La2NiRu3 in R-3m | DFT-r2SCAN | bulk modulus 141 GPa
monoclinic Mg8IrBi2 in C2/m | DFT-r2SCAN | small-sphere absorption in water over the 400–700 nm range 12 μm²/μm³ | small-sphere absorption in water over the 700–1350 nm range 4.2 μm²/μm³